Computed values

Al2IrRu3Ta2(110) surface [P4mm, No. 99], 4.3 Å thick film
functional: r2SCAN meta-GGA
surface energy σ: 2.32 J/m2

AlAg2BSe4(100) surface [I-4, No. 82], 5.8 Å thick film
functional: MACE-MPA-0 (machine-learned potential)
surface energy σ: 0.42 J/m2

Ni4MgP2(11-20) surface [R-3m, No. 166], 5.6 Å thick film
functional: r2SCAN meta-GGA
surface energy σ: 1.49 J/m2

InTi4SbN2(11-20) surface [P-6m2, No. 187], 7.9 Å thick film
functional: SCAN+rVV10
remark: doubtful: it includes the strain energy of another functional's geometry
surface energy σ: 1.76 J/m2

PdCo4Hf5(110) surface [P4/mmm, No. 123], 8.8 Å thick film
functional: r2SCAN+rVV10
remark: doubtful: it includes the strain energy of another functional's geometry
surface energy σ: 2.28 J/m2

Pd2BaSb2(100) surface [P4/nmm, No. 129], 4.7 Å thick film
functional: r2SCAN meta-GGA
surface energy σ: 0.62 J/m2

Au2Pd8Te(100) surface [C2/m, No. 12], 20.6 Å thick film
functional: HSE12s
remark: doubtful: it includes the strain energy of another functional's geometry
surface energy σ: 1.37 J/m2

Zn2SnO4 (zinc orthostannate) [Cmmm, No. 65], (110) face, 9.6 Å thick film
functional: r2SCAN meta-GGA
surface energy σ: 0.55 J/m2

CuMo5Nb6(001) surface [Immm, No. 71], 20.2 Å thick film
functional: PET-OMat-S (machine-learned potential)
surface energy σ: 2.56 J/m2

Sc2BiTe [R-3m], (11-20) surface, 4.2 Å film
functional: DFT-LDA
surface energy σ: 0.89 J/m2

AlGaMn4(100) surface [Cmmm, No. 65], 7.8 Å thick film
functional: SevenNet-l3i5 (machine-learned potential)
surface energy σ: 1.53 J/m2

Co3Ru2(001) surface [Immm, No. 71], 12.6 Å thick film
functional: DFT (PBEsol)
surface energy σ: 3.33 J/m2